Simulation summary

Q: What does DFT-HSE06 give for NbAu₂ (P6/mmm, #191)?
A: The DOS within ~0.4 eV of EF is 0.251 states/eV per atom.

Task: estimate the DFT (LDA) result for a Pb-for-Mg substitution (Pb_Mg) in MgTi₂Sn (P4/mmm, #123) (sublattice concentration 1/8).
Answer: DOS within ~0.4 eV of EF 1.025 states/eV per atom

Task: estimate the HISS result for a Ni-for-Co substitution (Ni_Co) (6-fold site) in Hf₄Co₇Ge₆ (Im3̄m, #229) (Ni doping level: 14.3%).
Answer: DOS within ~0.4 eV of EF 0.388 states/eV per atom

Q: What does MS0 give for Cr₃N₂ (C2/m, #12)?
A: The DOS within ~0.4 eV of EF is 0.737 states/eV per atom.

Task: estimate the HISS result for a Cd-for-In substitution (Cd_In) in Ag₂InSe₂S (Cc, #9) (sublattice concentration 1/6).
Answer: DOS within ~0.4 eV of EF 0.477 states/eV per atom

Q: What does DFT-r2SCAN give for P substituting for Se (next to 1 Hf and 2 Ti) in a sheet of HfTi2VSe8 (1 in 16)?
A: The DOS within ~0.4 eV of EF is 0.306 states/eV per atom, the degree of spin polarisation around EF is 51.69 %, the total spin magnetic moment of the cell is 1.779 Bohr magnetons and the largest single-site spin moment (m_max) is 1.266 Bohr magnetons.

Q: What does DFT-HSE06 give for a neutral N vacancy (V_N) in Sr₃ZnN (Pm3̄m, #221) (35-atom simulation cell)?
A: The DOS within ~0.4 eV of EF is 0.597 states/eV per atom.

Q: What does DFT-r2SCAN give for a F-for-N substitution (F_N) in Nb₂WCN₂ (P6̄m2, #187) (sublattice concentration 1/8)?
A: The DOS within ~0.4 eV of EF is 0.306 states/eV per atom.

Task: estimate the DFT-HSE06 result for an Al-for-Ag substitution (Al_Ag) in φ-AgIn₂ (sublattice concentration 1/8).
Answer: DOS within ~0.4 eV of EF 0.328 states/eV per atom

Task: estimate the DFT-HSE06 result for a neutral Ru vacancy (V_Ru) (next to 8 Al) in TiRu₃Al₂ (P4/mmm, #123) (24-atom simulation cell) (remark: doubtful).
Answer: DOS within ~0.4 eV of EF 0.361 states/eV per atom

Task: estimate the DFT-HSE06 result for a Te-for-Br substitution (Te_Br) in Cs₂VBr₆ (Fm3̄m, #225) (sublattice concentration 1/24).
Answer: DOS within ~0.4 eV of EF 0.005 states/eV per atom, total spin magnetic moment of the cell 3 Bohr magnetons and largest single-site spin moment (m_max) 1.886 Bohr magnetons

Task: estimate the BLYP result for ZrInSb₂ (Amm2, #38).
Answer: DOS within ~0.4 eV of EF 0.363 states/eV per atom

Q: What does MGGAC give for Sr5Pd2Ag (Fmmm)?
A: The DOS within ~0.4 eV of EF is 0.594 states/eV per atom.

Q: What does DFT-HSE06 give for a Sb-for-Te substitution (Sb_Te) in tin ditelluride (SnTe₂) (Pa3̄, #205) (sublattice concentration 1/16) (remark: doubtful: the average over energy may be far from the value at the Fermi level itself, and can even change the other way)?
A: The DOS within ~0.4 eV of EF is 0.177 states/eV per atom.

Task: estimate the WC result for Sc4Pt3Ag (R-3m).
Answer: DOS within ~0.4 eV of EF 0.718 states/eV per atom

Task: estimate the DFT-HSE06 result for Ti₇VMo₄Co₄ (Amm2, #38) (pair in the middle configuration).
Answer: DOS within ~0.4 eV of EF 0.420 states/eV per atom

Task: estimate the DFT-PBEsol result for a vanadium-for-Pd substitution in B20 PdAl (V doping level: 12.5%).
Answer: DOS within ~0.4 eV of EF 0.380 states/eV per atom, degree of spin polarisation around EF 14.85 %, total spin magnetic moment of the cell 2.98 Bohr magnetons and largest single-site spin moment (m_max) 2.155 Bohr magnetons

Task: estimate the r2SCAN+SOC result for W substituting for Ta (15-fold site) in Ta7Ni6 (R-3m) (1 in 28).
Answer: DOS within ~0.4 eV of EF 0.885 states/eV per atom

Task: estimate the HSE12 result for a Ta-for-Mo substitution (Ta_Mo) in V₇Mo (R3̄m, #166) (sublattice concentration 1/4) (remark: doubtful: it relaxed to a cell whose proportions differ from the given one's by over 8%).
Answer: DOS within ~0.4 eV of EF 0.820 states/eV per atom

Task: estimate the DFT (LDA) result for a Ga-for-Sn substitution (Ga_Sn) in V₆SnGe (Pm3̄, #200) (sublattice concentration 1/4).
Answer: DOS within ~0.4 eV of EF 1.362 states/eV per atom

Task: estimate the DFT (LDA) result for a C-for-S substitution (C_S) (site 4 of 4) in Ta₂CuS₄ (P3m1, #156) (sublattice concentration 1/16).
Answer: DOS within ~0.4 eV of EF 0.426 states/eV per atom

Task: estimate the TPSS result for TiTa₂NbC₄ (P4/mmm, #123).
Answer: DOS within ~0.4 eV of EF 0.321 states/eV per atom

Task: estimate the DFT-HSE06 result for a neutral W vacancy (V_W) (site 1 of 3) in W₃MoC₂ (P2/m, #10) (36-atom simulation cell).
Answer: DOS within ~0.4 eV of EF 0.393 states/eV per atom

Task: estimate the r2SCAN+rVV10 result for a neutral C vacancy (V_C) (next to 1 Fe) in Y₂FeC₂ (C2/m, #12) (30-atom simulation cell).
Answer: DOS within ~0.4 eV of EF 0.503 states/eV per atom, degree of spin polarisation around EF -25.97 %, total spin magnetic moment of the cell 8.928 Bohr magnetons and largest single-site spin moment (m_max) 2.252 Bohr magnetons

Task: estimate the optB88-vdW result for BaIrGe₃ (I4mm, #107).
Answer: DOS within ~0.4 eV of EF 0.417 states/eV per atom

Q: What does DFT-HSE06 give for NbCoAl₅ (P4/mmm, #123)?
A: The DOS within ~0.4 eV of EF is 0.380 states/eV per atom.

Q: What does WC give for Y4AlSe2 (Cmcm)?
A: The DOS within ~0.4 eV of EF is 0.699 states/eV per atom.

Task: estimate the DFT-HSE06 result for a Nb-for-W substitution (Nb_W) in HfWTi₂O₈ (P4̄m2, #115) (sublattice concentration 1/4).
Answer: DOS within ~0.4 eV of EF 0.160 states/eV per atom

Q: What does r2SCAN+SOC give for a neutral Si vacancy (V_Si) (site 2 of 4) in CaY₃Si₈ (P4̄m2, #115) (48-atom simulation cell)?
A: The DOS within ~0.4 eV of EF is 0.321 states/eV per atom.

Q: What does OFR2 give for Ru₂Co₃Cu₅ (P6̄m2, #187)?
A: The DOS within ~0.4 eV of EF is 0.761 states/eV per atom, the degree of spin polarisation around EF is -11.93 % and the largest single-site spin moment (m_max) is 1.443 Bohr magnetons.

Q: What does DFT (LDA) give for Y6CuBi2 (P31m)?
A: The DOS within ~0.4 eV of EF is 1.371 states/eV per atom and the largest single-site spin moment (m_max) is 0.000 Bohr magnetons.

Task: estimate the DFT-r2SCAN result for a neutral O vacancy (V_O) in BaIr₂O₆ (P3̄1m, #162) (27-atom simulation cell).
Answer: DOS within ~0.4 eV of EF 0.508 states/eV per atom